Simulation summary

DFT-PBE predicts that the AlZn(11-20) surface (R-3m) (d_slab = 7.2 Å) (remark: doubtful: the k-mesh, or the interpolation on it, may be too coarse) has an electronic density of states near the Fermi level (within about 0.2 eV) of 0.411 states/eV per atom.
PW91 gives Ag3Mg (I4/mmm) an electronic density of states near the Fermi level (within about 0.2 eV) of 0.284 states/eV per atom and a ⟨v_F⟩ of 12.92 10⁵ m/s.
DFT (LDA) predicts that the NiCoFe(010) surface (Imm2) (d_slab = 5.2 Å) has an electronic density of states near the Fermi level (within about 0.2 eV) of 1.394 states/eV per atom, a spin polarization near the Fermi level of -53.23 % and a largest on-site spin moment of 2.658 Bohr magnetons.
DFT (LDA) predicts that LaYTe6 (Amm2) (remark: doubtful) has an electronic density of states near the Fermi level (within about 0.2 eV) of 0.256 states/eV per atom.
MS2 gives the PdPtGeSi(010) surface (Pmc21) (d_slab = 6.1 Å) an electronic density of states near the Fermi level (within about 0.2 eV) of 0.433 states/eV per atom.
DFT-PBE predicts that the (100) surface of Pt2Si (I4/mmm) (9.8 Å film) (remark: doubtful) has an electronic density of states near the Fermi level (within about 0.2 eV) of 0.421 states/eV per atom.
DFT-PBE gives the AgCa(010) surface (Cmcm) (d_slab = 11.4 Å) (remark: doubtful) an electronic density of states near the Fermi level (within about 0.2 eV) of 0.723 states/eV per atom.
DFT-PBEsol predicts that PdPtCo2 (Pmmm) has an electronic density of states near the Fermi level (within about 0.2 eV) of 1.277 states/eV per atom, a ⟨v_F⟩ of 2.746 10⁵ m/s, a spin polarization near the Fermi level of -72.62 % and a largest on-site spin moment of 1.898 Bohr magnetons.